We ran TASK on r²SCAN+rVV10 geometries on Tc-substituted 2H-WSe₂ (P63/mmc, 4.17% of W replaced, N_Tc = 6.7×10²⁰ cm⁻³) (bulk layered crystal, periodic neutral dopants, undoped r2SCAN+rVV10 lattice, site symmetry mm2, no SOC) (remark: not checked against measurements; another form is close in energy, and other methods may prefer it) and found that its theoretical mean energy of the majority-spin Tc d level in the gap relative to the VBM is 0.83 eV, its theoretical E_min(Tc d, majority spin, gap) − E_VBM is 0.67 eV, its theoretical top of the majority-spin Tc d level in the gap above the valence band edge is 0.90 eV, its occupancy of the majority-spin in-gap Tc d level is 100 % and its share on Tc of the majority-spin Tc d level in the gap is 32 %.